HSE06 predicts that the Al_Si–B_C complex in β-silicon carbide (most stable geometry for each charge state) (remark: not checked against measurements) has a formation energy relative to the unstrained crystal at -1.5% hydrostatic volume strain, charge -1, Fermi energy at the valence band edge of 185 meV, a formation energy relative to the unstrained crystal at +1.5% hydrostatic volume strain, charge -1, Fermi energy at the valence band edge of -184 meV, a change in defect formation energy at -2% biaxial strain in the (001) plane, most favorable orientation, charge state -1, Fermi level at the VBM of 207 meV, a change in defect formation energy at +2% biaxial strain in the (001) plane, most favorable orientation, charge state -1, Fermi level at the VBM of -502 meV, an E_form(ε = -1%) − E_form(ε = 0), uniaxial σ ∥ [110], q = -1, E_F = E_V, lowest-energy orientation of -19 meV and an E_form(ε = +1%) − E_form(ε = 0), uniaxial σ ∥ [110], q = -1, E_F = E_V, lowest-energy orientation of -154 meV.
HSE06 gives Te on As's site in zinc-blende AlAs in F-43m (in its lowest form at each charge) (remark: not checked against measurements) a formation energy relative to the unstrained crystal at -1.5% hydrostatic volume strain, charge +1, Fermi energy at the valence band edge of 81 meV, a formation energy relative to the unstrained crystal at +1.5% hydrostatic volume strain, charge +1, Fermi energy at the valence band edge of -78 meV, a formation enthalpy change of the defect in charge state +1 with -2% equibiaxial strain in the (001) plane, Fermi energy at the valence-band edge of 185 meV, a formation enthalpy change of the defect in charge state +1 with +2% equibiaxial strain in the (001) plane, Fermi energy at the valence-band edge of 15 meV, a formation energy change ΔE_form at the VBM for defect charge +1 (uniaxial stress ∥ [110], -1% strain) of 88 meV and a formation energy change ΔE_form at the VBM for defect charge +1 (uniaxial stress ∥ [110], +1% strain) of 4 meV.
HSE06 gives the Hf_Si–V_N complex in beta-silicon nitride (most stable geometry for each charge state) (remark: the supercell may bias an open shell's anisotropy; not checked against measurements) a change in defect formation energy at -1.5% volumetric strain under hydrostatic deformation, charge state 0 of 151 meV, a change in defect formation energy at +1.5% volumetric strain under hydrostatic deformation, charge state 0 of -161 meV, a change in defect formation energy at -2% biaxial strain in the (001) plane for charge state 0 of 253 meV, a change in defect formation energy at +2% biaxial strain in the (001) plane for charge state 0 of -404 meV, a change in defect formation energy at -1% strain under uniaxial stress along [100] for charge state 0, most favorable orientation of 25 meV and a change in defect formation energy at +1% strain under uniaxial stress along [100] for charge state 0, most favorable orientation of -66 meV.
HSE06 gives the Sn_In–V_P complex in zinc-blende indium phosphide in F4̄3m, No. 216 (most stable geometry for each charge state) a formation energy relative to the unstrained crystal at -1.5% hydrostatic volume strain, charge +2, Fermi energy at the valence band edge of 41 meV, a formation energy relative to the unstrained crystal at +1.5% hydrostatic volume strain, charge +2, Fermi energy at the valence band edge of -56 meV, a change in defect formation energy at -2% biaxial strain in the (001) plane, most favorable orientation, charge state +2, Fermi level at the VBM of 162 meV, a change in defect formation energy at +2% biaxial strain in the (001) plane, most favorable orientation, charge state +2, Fermi level at the VBM of 155 meV, an E_form(ε = -1%) − E_form(ε = 0), uniaxial σ ∥ [110], q = +2, E_F = E_V, lowest-energy orientation of 110 meV and an E_form(ε = +1%) − E_form(ε = 0), uniaxial σ ∥ [110], q = +2, E_F = E_V, lowest-energy orientation of 44 meV.
HSE06 predicts that Rhᵢ in α-alumina in R3̄c, No. 167 (most stable geometry for each charge state) (remark: the supercell may bias an open shell's anisotropy; not checked against measurements) has a formation energy relative to the unstrained crystal at -1.5% hydrostatic volume strain, charge +1, Fermi energy at the valence band edge of 413 meV, a formation energy relative to the unstrained crystal at +1.5% hydrostatic volume strain, charge +1, Fermi energy at the valence band edge of -399 meV, a formation enthalpy change of the defect in charge state +1 with -2% equibiaxial strain in the (001) plane, Fermi energy at the valence-band edge of 750 meV, a formation enthalpy change of the defect in charge state +1 with +2% equibiaxial strain in the (001) plane, Fermi energy at the valence-band edge of -536 meV, an E_form(ε = -1%) − E_form(ε = 0), uniaxial σ ∥ [100], q = +1, E_F = E_V, lowest-energy orientation of 132 meV and an E_form(ε = +1%) − E_form(ε = 0), uniaxial σ ∥ [100], q = +1, E_F = E_V, lowest-energy orientation of -96 meV.
HSE06 gives Si on Zr's site next to Sr on Zr's site in monoclinic ZrO2 in P21/c (in its lowest form at each charge) (remark: not checked against measurements) a formation energy relative to the unstrained crystal at -1.5% hydrostatic volume strain, charge -2, Fermi energy at the valence band edge of 367 meV, a formation energy relative to the unstrained crystal at +1.5% hydrostatic volume strain, charge -2, Fermi energy at the valence band edge of -323 meV, a formation enthalpy change of the defect in charge state -2 with -2% equibiaxial strain in the (001) plane, Fermi energy at the valence-band edge of 205 meV, a formation enthalpy change of the defect in charge state -2 with +2% equibiaxial strain in the (001) plane, Fermi energy at the valence-band edge of -394 meV, a formation energy change ΔE_form at the VBM for defect charge -2 (uniaxial stress ∥ [100], -1% strain) of 133 meV and a formation energy change ΔE_form at the VBM for defect charge -2 (uniaxial stress ∥ [100], +1% strain) of -130 meV.
HSE06 gives Al on Hf's site next to Si on Hf's site in HfO2 in Pca21 (in its lowest form at each charge) (remark: not checked against measurements) a formation energy relative to the unstrained crystal at -1.5% hydrostatic volume strain, charge -1, Fermi energy at the valence band edge of 14 meV, a formation energy relative to the unstrained crystal at +1.5% hydrostatic volume strain, charge -1, Fermi energy at the valence band edge of -40 meV, a formation enthalpy change of the defect in charge state -1 with -2% equibiaxial strain in the (001) plane, Fermi energy at the valence-band edge of 28 meV, a formation enthalpy change of the defect in charge state -1 with +2% equibiaxial strain in the (001) plane, Fermi energy at the valence-band edge of -343 meV, a formation energy change ΔE_form at the VBM for defect charge -1 (uniaxial stress ∥ [100], -1% strain) of 78 meV and a formation energy change ΔE_form at the VBM for defect charge -1 (uniaxial stress ∥ [100], +1% strain) of -107 meV.
HSE06 predicts that the Hf_La–V_O complex in hexagonal lanthanum oxide (most stable geometry for each charge state) (remark: the supercell may bias an open shell's anisotropy; not checked against measurements) has a formation energy relative to the unstrained crystal at -1.5% hydrostatic volume strain, charge +2, Fermi energy at the valence band edge of -86 meV, a formation energy relative to the unstrained crystal at +1.5% hydrostatic volume strain, charge +2, Fermi energy at the valence band edge of 66 meV, a formation enthalpy change of the defect in charge state +2 with -2% equibiaxial strain in the (001) plane, Fermi energy at the valence-band edge of -386 meV, an E_form(ε = -1%) − E_form(ε = 0), uniaxial σ ∥ [100], q = +2, E_F = E_V, lowest-energy orientation of 21 meV and an E_form(ε = +1%) − E_form(ε = 0), uniaxial σ ∥ [100], q = +2, E_F = E_V, lowest-energy orientation of 53 meV.
HSE06 gives the B_Ga–Cd_Ga complex in wurtzite gallium nitride (most stable geometry for each charge state) (remark: not checked against measurements) a formation energy relative to the unstrained crystal at -1.5% hydrostatic volume strain, charge -1, Fermi energy at the valence band edge of -98 meV, a formation energy relative to the unstrained crystal at +1.5% hydrostatic volume strain, charge -1, Fermi energy at the valence band edge of 90 meV, a formation enthalpy change of the defect in charge state -1 with -2% equibiaxial strain in the (001) plane, Fermi energy at the valence-band edge of -265 meV, a formation enthalpy change of the defect in charge state -1 with +2% equibiaxial strain in the (001) plane, Fermi energy at the valence-band edge of 60 meV, an E_form(ε = -1%) − E_form(ε = 0), uniaxial σ ∥ [100], q = -1, E_F = E_V, lowest-energy orientation of -93 meV and an E_form(ε = +1%) − E_form(ε = 0), uniaxial σ ∥ [100], q = -1, E_F = E_V, lowest-energy orientation of -22 meV.
HSE06 predicts that the Mg_In–Zr_In complex in bixbyite indium oxide (most stable geometry for each charge state) (remark: not checked against measurements) has a change in defect formation energy at -1.5% volumetric strain under hydrostatic deformation, charge state 0 of -90 meV, a change in defect formation energy at +1.5% volumetric strain under hydrostatic deformation, charge state 0 of 83 meV, a change in defect formation energy at -2% biaxial strain in the (001) plane, most favorable orientation, charge state 0 of -137 meV, a change in defect formation energy at +2% biaxial strain in the (001) plane, most favorable orientation, charge state 0 of 90 meV, a change in defect formation energy at -1% strain under uniaxial stress along [110] for charge state 0, most favorable orientation of -26 meV and a change in defect formation energy at +1% strain under uniaxial stress along [110] for charge state 0, most favorable orientation of 13 meV.
HSE06 gives the Zr_Si–Cuᵢ complex in α-quartz silica in P3₂21, No. 154 (most stable geometry for each charge state) (remark: not checked against measurements) a formation energy relative to the unstrained crystal at -1.5% hydrostatic volume strain, charge +1, Fermi energy at the valence band edge of 88 meV, a formation energy relative to the unstrained crystal at +1.5% hydrostatic volume strain, charge +1, Fermi energy at the valence band edge of -78 meV, a formation enthalpy change of the defect in charge state +1 with -2% equibiaxial strain in the (001) plane, Fermi energy at the valence-band edge of 249 meV, a formation enthalpy change of the defect in charge state +1 with +2% equibiaxial strain in the (001) plane, Fermi energy at the valence-band edge of -190 meV, an E_form(ε = -1%) − E_form(ε = 0), uniaxial σ ∥ [100], q = +1, E_F = E_V, lowest-energy orientation of -4 meV and an E_form(ε = +1%) − E_form(ε = 0), uniaxial σ ∥ [100], q = +1, E_F = E_V, lowest-energy orientation of -74 meV.
HSE06 predicts that the Si_Ge–Fᵢ complex in diamond-cubic germanium (most stable geometry for each charge state) has a formation energy relative to the unstrained crystal at -1.5% hydrostatic volume strain, charge +1, Fermi energy at the valence band edge of 104 meV, a formation energy relative to the unstrained crystal at +1.5% hydrostatic volume strain, charge +1, Fermi energy at the valence band edge of -100 meV, a change in defect formation energy at -2% biaxial strain in the (001) plane, most favorable orientation, charge state +1, Fermi level at the VBM of 275 meV, a change in defect formation energy at +2% biaxial strain in the (001) plane, most favorable orientation, charge state +1, Fermi level at the VBM of 0 meV, an E_form(ε = -1%) − E_form(ε = 0), uniaxial σ ∥ [110], q = +1, E_F = E_V, lowest-energy orientation of 71 meV and an E_form(ε = +1%) − E_form(ε = 0), uniaxial σ ∥ [110], q = +1, E_F = E_V, lowest-energy orientation of -41 meV.
HSE06 gives the B_C–Ge_C complex in carbon (C) in Fd3̄m, No. 227 (most stable geometry for each charge state) a formation energy relative to the unstrained crystal at -1.5% hydrostatic volume strain, charge +1, Fermi energy at the valence band edge of 524 meV, a formation energy relative to the unstrained crystal at +1.5% hydrostatic volume strain, charge +1, Fermi energy at the valence band edge of -514 meV, a change in defect formation energy at -2% biaxial strain in the (001) plane, most favorable orientation, charge state +1, Fermi level at the VBM of 1308 meV, a change in defect formation energy at +2% biaxial strain in the (001) plane, most favorable orientation, charge state +1, Fermi level at the VBM of -1003 meV, an E_form(ε = -1%) − E_form(ε = 0), uniaxial σ ∥ [110], q = +1, E_F = E_V, lowest-energy orientation of 269 meV and an E_form(ε = +1%) − E_form(ε = 0), uniaxial σ ∥ [110], q = +1, E_F = E_V, lowest-energy orientation of -301 meV.
HSE06 gives the Ag_Zn–V_Zn complex in B4 zinc oxide (most stable geometry for each charge state) (remark: not checked against measurements) a formation energy relative to the unstrained crystal at -1.5% hydrostatic volume strain, charge -2, Fermi energy at the valence band edge of 78 meV, a formation energy relative to the unstrained crystal at +1.5% hydrostatic volume strain, charge -2, Fermi energy at the valence band edge of -100 meV, a formation enthalpy change of the defect in charge state -2 with -2% equibiaxial strain in the (001) plane, Fermi energy at the valence-band edge of 80 meV, a formation enthalpy change of the defect in charge state -2 with +2% equibiaxial strain in the (001) plane, Fermi energy at the valence-band edge of -209 meV, an E_form(ε = -1%) − E_form(ε = 0), uniaxial σ ∥ [100], q = -2, E_F = E_V, lowest-energy orientation of -19 meV and an E_form(ε = +1%) − E_form(ε = 0), uniaxial σ ∥ [100], q = -2, E_F = E_V, lowest-energy orientation of -62 meV.
HSE06 predicts that the Al_Si–V_N complex in sinoite (disilicon dinitride oxide) (most stable geometry for each charge state) (remark: the supercell may bias an open shell's anisotropy; not checked against measurements) has a formation energy relative to the unstrained crystal at -1.5% hydrostatic volume strain, charge -1, Fermi energy at the valence band edge of 70 meV, a formation energy relative to the unstrained crystal at +1.5% hydrostatic volume strain, charge -1, Fermi energy at the valence band edge of -73 meV, a formation enthalpy change of the defect in charge state -1 with -2% equibiaxial strain in the (001) plane, Fermi energy at the valence-band edge of -14 meV, a formation enthalpy change of the defect in charge state -1 with +2% equibiaxial strain in the (001) plane, Fermi energy at the valence-band edge of -137 meV, a formation energy change ΔE_form at the VBM for defect charge -1 (uniaxial stress ∥ [100], -1% strain) of 43 meV and a formation energy change ΔE_form at the VBM for defect charge -1 (uniaxial stress ∥ [100], +1% strain) of -62 meV.
HSE06 predicts that Zn on Cu's site next to a vacancy of O in Cu2O in Pn-3m (in its lowest form at each charge) (remark: not checked against measurements) has a formation energy relative to the unstrained crystal at -1.5% hydrostatic volume strain, charge +1, Fermi energy at the valence band edge of -177 meV, a formation energy relative to the unstrained crystal at +1.5% hydrostatic volume strain, charge +1, Fermi energy at the valence band edge of 163 meV, a change in defect formation energy at -2% biaxial strain in the (001) plane, most favorable orientation, charge state +1, Fermi level at the VBM of -10 meV, a change in defect formation energy at +2% biaxial strain in the (001) plane, most favorable orientation, charge state +1, Fermi level at the VBM of 161 meV, an E_form(ε = -1%) − E_form(ε = 0), uniaxial σ ∥ [110], q = +1, E_F = E_V, lowest-energy orientation of 12 meV and an E_form(ε = +1%) − E_form(ε = 0), uniaxial σ ∥ [110], q = +1, E_F = E_V, lowest-energy orientation of 30 meV.
HSE06 gives the Sc_Mg–V_O complex in rock-salt magnesium oxide (most stable geometry for each charge state) (remark: not checked against measurements) a formation energy relative to the unstrained crystal at -1.5% hydrostatic volume strain, charge +1, Fermi energy at the valence band edge of 96 meV, a formation energy relative to the unstrained crystal at +1.5% hydrostatic volume strain, charge +1, Fermi energy at the valence band edge of -96 meV, a change in defect formation energy at -2% biaxial strain in the (001) plane, most favorable orientation, charge state +1, Fermi level at the VBM of 208 meV, a change in defect formation energy at +2% biaxial strain in the (001) plane, most favorable orientation, charge state +1, Fermi level at the VBM of -156 meV, an E_form(ε = -1%) − E_form(ε = 0), uniaxial σ ∥ [110], q = +1, E_F = E_V, lowest-energy orientation of 70 meV and an E_form(ε = +1%) − E_form(ε = 0), uniaxial σ ∥ [110], q = +1, E_F = E_V, lowest-energy orientation of 1 meV.
HSE06 gives the B_Be–B_Be complex in wurtzite beryllium oxide (most stable geometry for each charge state) (remark: not checked against measurements) a change in defect formation energy at -1.5% volumetric strain under hydrostatic deformation, charge state 0 of 49 meV, a change in defect formation energy at +1.5% volumetric strain under hydrostatic deformation, charge state 0 of -50 meV, a change in defect formation energy at -2% biaxial strain in the (001) plane for charge state 0 of 134 meV, a change in defect formation energy at +2% biaxial strain in the (001) plane for charge state 0 of -174 meV, a change in defect formation energy at -1% strain under uniaxial stress along [100] for charge state 0, most favorable orientation of -81 meV and a change in defect formation energy at +1% strain under uniaxial stress along [100] for charge state 0, most favorable orientation of -177 meV.